HSE06-D3(BJ)//r²SCAN+rVV10 run on amorphous Al₂O₃ with 7.2 F/nm², reaction Al(HCOO)* + 2 F* → Al vacancy + AlF2(HCOO)(g) at a top Al atom (originally bonded to 2 O and 2 F), cell area 1.11 nm² (remark: not checked against measurements; one patch of a glass that a learned potential made; the surface is metastable, as it has a lower form) finished: E_des(etch product) = 3.20 eV